Computed values

Crystal & Symmetry & System & Theory & Remark & Result \\
\hline
GeCl$_4$/monoclinic HfO$_2$($\bar{1}$11) adsorption system, bare surface & - & coverage 0.76 per nm², intact & r2SCAN+rVV10 & at best metastable, as a reacted form is lower in r2SCAN+rVV10 & surface deformation energy 1.91 eV; molecular deformation energy on adsorption 3.00 eV; ΔE$_{int}$ of the deformed adsorbate and slab -6.74 eV; dispersion component of the adsorption energy from the nonlocal correlation functional -0.57 eV; ΔZPE_ads 0.03 eV; largest harmonic wavenumber of the adsorbed species 441 cm⁻¹ \\
metathesis reaction Al(CH$_3$)$_2$Cl + SiH$_2$I$_2$ → Al(CH$_3$)$_2$I + SiH$_2$ClI in the gas phase & - & - & r2SCAN-D4//ωB97X-D3(BJ) & not checked against measurements & 298 K activation enthalpy for the singlet channel measured from the separated-reactant asymptote 38.1 kJ/mol \\
a-InGaZnO (In:Ga:Zn = 2:3:1) & - & O atom (bonded to 2 Ga and 1 Zn; 3.96 Å from the defect) at an O vacancy holding one H (charge +1; as H on metal; the missing O was bonded to 1 In and 2 Ga; nearest metals Ga at 1.6 Å, In at 2.5 Å, Ga at 2.8 Å, Ga at 2.8 Å and In at 3.2 Å) & LAK on r2SCAN geometries & such values missed their lab check; a learned potential made the glass; includes a lasting rearrangement of the glass & NQCC C_Q for ¹⁷O 5.63 MHz \\
β-Si3N4(0001) with 6.0 NH2 and 6.0 NH per nm² & - & band of the antisymmetric N-H stretch of weakly hydrogen-bonded NH2 bonded to Hf and Si (2 modes per cell) at the reacting site after the step N-HfCl3* + N2H4 → N-HfCl2(NHNH2)* + HCl (earlier: HfCl4 binds at N-H and loses Cl as HCl), 1.5 nm² cell & r2SCAN+rVV10 & such values missed their lab check in r2SCAN+rVV10; the product may have lower forms & intensity-weighted band center in the harmonic approximation 3547 cm⁻¹; ν̃_harm with H replaced by ²H 2609 cm⁻¹ \\
dimerized Si(100) (2×1) with a monolayer of F, one on each dimer atom & - & surface F atom (bonded to Si of the adsorbate; 0.1 Å above the adsorbate-free surface's top heavy atom) beside reacted Si2H6 (split into H4Si (with no bond to the surface) and FH2Si (with F from the slab, on Si)), coverage 0.85 per nm² & PBEsol ΔSCF on r2SCAN+rVV10 geometries & its lab check passed, but had no case like this; other products may be lower & F 1s binding energy (referenced to the vacuum level of the adsorbate-free surface, calibrated to one measured line) 691.81 eV \\
gaseous GaMe2(py) & - & name: dimethyl(pyridine)gallium & ωB97M-V//ωB97X-D3(BJ) & not checked against measurements & adiabatic IP 4.72 eV \\
θ-Al2O3 & C2/m & Ga on Al's site next to N on O's site, charge -1, at a 4-fold site of O, Cs symmetry & RPBE at r2SCAN's lattice & - & N–Ga bond length at the defect 1.809 Å \\
the reaction Ru(acac)2(CO)2* + H* → Ru(acac)(CO)2* + Hacac* on Ru(10-11) & - & Hacac: acetylacetone (enol), acac: acetylacetonate & harmonic transition-state theory on rev-vdW-DF2 & this method missed its lab check on barriers; the path may rise further; the barrier may be far too high, as the path may not begin at the reactant's lowest pose; only an estimate, as no saddle converged & log10 of the forward rate constant in s⁻¹ at 200 °C, per site at unit coverages -4.5; log10 of the forward rate constant in s⁻¹ at 300 °C, per site at unit coverages -1.2; log10 of the forward rate constant in s⁻¹ at 400 °C, per site at unit coverages 1.0; 300 °C reverse rate constant per site at unit coverages, log10(k/s⁻¹) -4.3 \\
gallium(III) arsenide & - & magnesium-on-gallium substitution next to an interstitial hydrogen atom, charge 0, Cs symmetry, atom: the defect's Mg, with 1 H and 3 As as neighbours & r2SCAN meta-GGA & the cell may be too small & Einstein frequency along the stiffest axis (all other atoms fixed) 343 cm⁻¹; Einstein wavenumber along the intermediate principal axis (all other atoms fixed) 327 cm⁻¹; single-atom vibrational frequency in the softest direction with all other atoms frozen 193 cm⁻¹ \\
O-site N near the a-Al$_2$O$_3$/a-InGaZnO$_4$ interface & - & 6.6 Å into the amorphous InGaZnO4 from interface 2, at a site bonded to 2 Ga + 1 In + 1 Zn, Fermi level at the VBM of amorphous InGaZnO4, against N2 molecules and O2 molecules & HSE06 hybrid DFT & one site in one model; includes a wider rearrangement of the stack; not converged with the cell's size; an unsure charge correction; its depth differs with its charge; not checked against measurements & formation energy for a defect charge of +2 1.04 eV \\
[Hf(C$_2$H$_3$O$_2$)$_2$(OH)$_3$(H$_2$O)]⁻ anion in water & - & pentagonal bipyramidal, singlet, ligand bound by 3 carboxyl O; ligand, in any protonation state: acetate & B3LYP-D4/C-PCM with no outer waters & - & smallest bond length r(Hf–O) to a ligand carboxyl group 2.190 Å; maximum Hf–O(carboxyl) bond distance 2.344 Å; d(Hf–OH) 2.050 Å; hafnium–water bond length 2.351 Å \\
a-InGaZnO (In:Ga:Zn = 3:1:1) & - & In atom (bonded to 6 O; 2.69 Å from the defect) at interstitial H (charge -1; as a hydroxyl; nearest metals Zn at 2.3 Å, In at 2.5 Å, Zn at 2.5 Å, In at 2.7 Å and In at 3.0 Å) & r2SCAN meta-GGA & such values missed their lab check, which had only other elements; a learned potential made the glass; metals trap two of the electrons, and in HSE06 such forms are almost never as stable as charge +1 & ¹¹⁵In nuclear quadrupole coupling constant (C_Q) -155 MHz; asymmetry parameter of the nuclear quadrupole interaction 0.53 \\
carbon & Fd$\bar{3}$m, no. 227 & interstitial boron atom at a 90° Shockley partial dislocation, Burgers vector 1/6⟨112⟩, line along ⟨110⟩, glide plane (111), core structure: glide set, with the double-period reconstruction, one defect per 10.1 Å of line & r2SCAN meta-GGA & this method missed its lab check in Si & defect–dislocation interaction energy, attraction counted as positive, Fermi energy 0.01 eV above the valence band edge 7.12 eV; defect–dislocation interaction energy, attraction counted as positive, Fermi energy 3.88 eV above the valence band edge 7.46 eV \\
amorphous SiO2 with 4.1 OH per nm² & - & band of the Si-O stretch of OH bonded to Si (the higher in wavenumber of 2 such; 2 modes per cell) at the reacting site after the step O-H* + SiMe3(NC4H8) → O-SiMe2(NC4H8)* + CH4, 1.5 nm² cell & rev-vdW-DF2 & one small patch, and a learned potential made the glass; the product may have lower forms & average bond length for the stretching mode 1.617 Å \\
CHCHCHCHCCH* → CHCHCH* + CHCCH* on Hf/N-terminated HfN(100) & - & - & harmonic transition-state theory on rev-vdW-DF2 & this method missed its lab check on barriers & log₁₀ of the forward rate constant k$_f$ (s⁻¹) at 200 °C 0.0; log₁₀ of the forward rate constant k$_f$ (s⁻¹) at 300 °C 2.4; log₁₀ of the forward rate constant k$_f$ (s⁻¹) at 400 °C 4.0; 300 °C reverse rate constant per site at unit coverages, log10(k/s⁻¹) 5.8 \\
gaseous NiF(dmap) & - & name: (1-dimethylamino-2-propoxo)fluoronickel & G0W0@ωB97X-D3(BJ)//ωB97X-D3(BJ) & not checked against measurements & IE of occupied level 13, numbered from the top with degenerate levels merged 12.4 eV; IE of occupied level 14, numbered from the top with degenerate levels merged 12.7 eV; IE of occupied level 15, numbered from the top with degenerate levels merged 12.8 eV; IE of occupied level 16, numbered from the top with degenerate levels merged 13.0 eV; IE of occupied level 17, numbered from the top with degenerate levels merged 13.1 eV; IE of occupied level 18, numbered from the top with degenerate levels merged 13.3 eV \\